r²SCAN gives O interstitial migration in hexagonal TaB₂ (P6/mmm, No. 191) (at the highest-energy saddle point for 3D diffusion, O coordinated by 2 B and 3 Ta) (remark: the real crystal is probably full of vacancies, unlike this ideal one) a shortest O-B distance of 1.84 Å, a shortest O-Ta distance of 2.02 Å, a distance of O from the nearest ideal B site of 1.65 Å and a length of O's hop of 1.03 Å.